Simulation summary

Q: What does r²SCAN+D3(BJ) give for Ta2Se5 (space group Pmmn) (-3% biaxial strain in the (001) plane)?
A: The V/N is 31.0 Å³ per atom.